DFT results

Calculations on the (0 1 0) face of GeN$_4$Si$_2$ (P2$_1$/m) (4.4 Å film) with GGA-PBE yield an electron affinity of 5.26 eV.